DFT results

r2SCAN gives Ag2ZnZr (P4mm) a DOS(EF) of 0.71 per eV per atom. r2SCAN predicts that La2Pt9Rh (Cmmm) has a DOS(EF) of 0.70 per eV per atom. r2SCAN+rVV10 gives EuMn2O8 (P-3m1) a DOS(EF) of 0.43 per eV per atom. r2SCAN predicts that Hf3NbPd2 (P4/mmm) has a DOS(EF) of 1.00 per eV per atom. r2SCAN predicts that Au4InGaBi2 (P2/m) has a DOS(EF) of 0.42 per eV per atom. r2SCAN predicts that Zr2Ni6Zn (C2/m) has a DOS(EF) of 0.61 per eV per atom. r2SCAN gives C2NOSc4 (I-4m2) a DOS(EF) of 0.36 per eV per atom. r2SCAN predicts that Na8VAs4 (Fd-3m) has a DOS(EF) of 0.17 per eV per atom. r2SCAN gives InNb6Zn (Cmmm) a DOS(EF) of 0.64 per eV per atom. r2SCAN predicts that AgFeLa2N (P4/mmm) has a DOS(EF) of 0.67 per eV per atom. r2SCAN gives C3In3Ta2V4 (C2/c) a DOS(EF) of 0.52 per eV per atom. r2SCAN+U predicts that CuFe2O9Sr3 (P-3m1) has a DOS(EF) of 0.34 per eV per atom. r2SCAN gives Ag2Mg2Zn3 (C2/m) a DOS(EF) of 0.27 per eV per atom. r2SCAN predicts that AgLa2Zn (Pmm2) has a DOS(EF) of 0.68 per eV per atom. r2SCAN gives Y2PdSe (Cmcm) a DOS(EF) of 0.60 per eV per atom. r2SCAN gives In3Sc5 (P63/mcm) a DOS(EF) of 1.12 per eV per atom. r2SCAN predicts that PtRuV2 (C2/m) has a DOS(EF) of 0.39 per eV per atom. r2SCAN gives SrLa3Pd8 (P3m1) a DOS(EF) of 0.65 per eV per atom. r2SCAN gives Fe3Zr (R-3m) a DOS(EF) of 0.41 per eV per atom. r2SCAN+rVV10 predicts that NiTe2V (Cmce) has a DOS(EF) of 0.27 per eV per atom. r2SCAN predicts that BCCe (P212121) has a DOS(EF) of 0.61 per eV per atom. r2SCAN predicts that La2Au4Zn3Ga (P-4m2) has a DOS(EF) of 0.62 per eV per atom. r2SCAN predicts that LaMgCdGe2 (I-4m2) has a DOS(EF) of 0.43 per eV per atom. r2SCAN predicts that MgAg7Zn5 (Imm2) has a DOS(EF) of 0.29 per eV per atom.